DFT results

ordered As2Te0.5Se2.5 (P1) was studied in r2SCAN+rVV10, where its average volume per atom equals 27.8 Å^3/atom.

Ag2Pd3O4 (P6/mmm) was studied in DFT-HSE06, where its calculated direct band gap equals 2.17 eV, its density equals 5.47 g/cm3 and its energy relative to the most stable decomposition products equals 129 meV per atom.